PET-MAD-S 1.6 (machine-learned potential) run on In2Al4As5Bi [P3m1, no. 156] finished: cell volume per atom = 26 Å³ per atom
DFT (r2SCAN) run on ZrHfMg2N4 [P2/m, no. 10], (001)-plane biaxial strain: -1% finished: cell volume per atom = 11 Å³ per atom